Computed values

formula & symmetry & system & method & work function [eV] \\
\hline
trigonal InSnBi(11$\bar{2}$0) & P3m1 & d$_{slab}$ = 5.1 Å & PBEsol & 3.85 \\